At the DFT (r2SCAN) level, monoclinic Hf$_{6}$CP$_{2}$ in P2$_{1}$/c shows a total DOS at the Fermi energy calculated with SOC of 0.51 per eV per atom and an E$_{coh}$ with spin-orbit coupling of 6.58 eV atom⁻¹.
According to DFT (r2SCAN), Mg2MnAu8 in C2/m has a magnitude of m$_{s}$(Mn) with SOC of 4.31 μ_B and a total spin mag. moment incl. SO coupling of 4.42 μB per formula unit.